First-principles data

MnB2O4 (No. 82) (double counting: following, kelvin: 600) was studied in PBEsol+DMFT at 600 K, where its magnetic ions' share of the states at the poorer edge of the gap by DMFT, taken as 0 if there is no gap or a wide band sets it equals 60 % and its mean lasting moment of the Mn atoms by DMFT equals 4.9 μB.
Within G0W0 with the Wannier-Mott model (from r2SCAN), Cu3La3Sb4 (No. 220) (remark: with the Wannier-Mott model standing in for that equation) is found to have a computed optical gap by G0W0 and the Bethe-Salpeter equation of 0.60 eV.
Within r2SCAN+U, NiCs2I4 (No. 139) is found to have a volume of 43.6 Å³/atom.
FeSbS (Fdd2) (no spin) was studied in GGA-PBE, where its shear modulus equals 93 GPa and its Young's modulus equals 222 GPa.
NbB3 (No. 191) was studied in r²SCAN, where its computed band gap equals 0.00 eV.
Within r2SCAN+U, FeMoO4 (I-4m2) is found to have a computed least direct gap of 2.05 eV.
Within r²SCAN, FeAc3Sb6 (No. 21) is found to have a largest atomic moment of 2.96 μB, a magnetisation of 0.00 T, a size of the spin polarisation at Fermi level of 0.0 % and a lead of parallel spins over the best other order of -131 meV per magnetic atom.
MnVMgH6 (No. 216) was studied in r²SCAN, where its largest atomic moment equals 1.84 μB, its magnetisation equals 0.38 T and its lead of parallel spins over the best other order equals 15.6 meV per magnetic atom.
ZrCuZn (P4122) was studied in r²SCAN, where its volume equals 15.9 Å³/atom.
Within GGA-PBE, Na2Cu4S3 (C2/m) is found to have a density of 4.33 g/cm³, an energy above competing phases of 18 meV/atom, a cohesive energy of 3.34 eV/atom and a states at Fermi level of 0.02 per eV per atom. Measurements on it find a density of 4.45 g/cm³ (Ag4K2S3 type, single crystal, directly measured density).
Within GGA-PBE, K4O3 (No. 127) is found to have an energy of formation of -1.01 eV/atom.
Within r²SCAN, BiNiYbF (No. 129) (remark: the magnetic order is undecided) is found to have a largest atomic moment of 0.61 μB, a magnetisation of 0.13 T, a size of the spin polarisation at Fermi level of 41 % and a lead of parallel spins over the best other order of 0.0 meV per magnetic atom.
As2O3 (arsenic(III) oxide) (No. 43) was studied in r2SCAN+D4, where its energy of formation equals -1.24 eV/atom. In the lab, As2O3 (phase not stated) shows a formation enthalpy of -157 kcal/mol (298 K).
ZnSmPO (No. 166) was studied in GW (G0W0@r2SCAN) (remark: 4f levels left out), where its computed band gap equals 2.28 eV.
Within r²SCAN, RbWO3 (Pm-3m) is found to have a density of 8.44 g/cm³, an energy above competing phases of 83 meV/atom, a cohesive energy of 5.67 eV/atom and a states at Fermi level of 0.20 per eV per atom.
YAgCs2I6 (No. 225) was studied in r²SCAN, where its volume equals 44.2 Å³/atom.